Computed values

orthorhombic BaHgSe$_{2}$ (barium mercury selenide) in Pmc2$_{1}$, V$_{\mathrm{Ba}}$ center, site 2a at 0 0.39 0.32 by r2SCAN+rVV10 with HSE06 band edges => transition level above valence band (+2/-2) 0.47 eV, transition level below conduction band (+2/-2) 1.10 eV
SnHPO4 in P21/c, C on O's site, site 4e at 0.49 0.08 0.77 by r2SCAN+rVV10 with HSE06 band edges (remark: further charges may be stable) => transition level above valence band (+2/+1) 0.45 eV, transition level below conduction band (+2/+1) 4.01 eV, transition level above valence band (+1/0) 0.56 eV, transition level below conduction band (+1/0) 3.89 eV, transition level above valence band (0/-1) 1.81 eV, transition level below conduction band (0/-1) 2.64 eV
orthorhombic Ti$_{3}$O$_{3}$N$_{2}$ in Cmcm, Al$_{\mathrm{Ti}}$ center, site 4c at 0 0.2 0.25 by HSE (remark: further charges may be stable) => transition level above valence band (0/-1) 0.20 eV, transition level below conduction band (0/-1) 2.53 eV
monoclinic HfO2 in P21/c, F on O's site next to a vacancy of Hf by r²SCAN (remark: the host may rearrange around F_O–v_Hf(+2); a lower state of F_O–v_Hf(+2) may be missing; the host may rearrange around F_O–v_Hf(+1)) => transition level above valence band (+2/+1) -0.14 eV
triclinic Sc$_{11}$Nb$_{3}$O$_{24}$ (scandium niobium oxide) in P1, V$_{\mathrm{O}}$ center, site 1a at 0.31 0.76 0.12 by r2SCAN with HSE06 band edges (remark: further charges may be stable) => transition level above valence band (+2/+1) 3.51 eV, transition level below conduction band (+2/+1) 1.01 eV, transition level above valence band (+1/0) 4.03 eV, transition level below conduction band (+1/0) 0.50 eV
monoclinic strontium monoaluminate, F$_{\mathrm{O}}$ center, site 2a at 0.1 0.51 0.73 by HSE => transition level above valence band (+1/-1) 5.29 eV, transition level below conduction band (+1/-1) 0.66 eV
cubic ordered AlSb$_{0.25}$As$_{0.75}$ in P$\bar{4}$3m, Sb$_{\mathrm{Al}}$ center by r2SCAN+rVV10 with HSE06 band edges => transition level above valence band (+2/+1) 0.62 eV, transition level below conduction band (+2/+1) 0.74 eV, transition level above valence band (+1/0) 1.00 eV, transition level below conduction band (+1/0) 0.35 eV
tetragonal TmOI (thulium oxide iodide) in P4/nmm, Te$_{\mathrm{I}}$ center by HSE (remark: 4f levels left out) => transition level above valence band (+3/+2) 0.13 eV, transition level below conduction band (+3/+2) 4.14 eV, transition level above valence band (+2/+1) 0.17 eV, transition level below conduction band (+2/+1) 4.10 eV, transition level above valence band (+1/0) 1.13 eV, transition level below conduction band (+1/0) 3.14 eV